Computed values

compound & space group & theory & width of the hyperbolic region [eV] & absorptive part ε$_2$ of the interband dielectric function averaged from 800 to 2500 nm \\
\hline
monoclinic Y$_6$GeSe$_5$ & C2/m, monoclinic & r2SCAN & 0.00 & 6.6 \\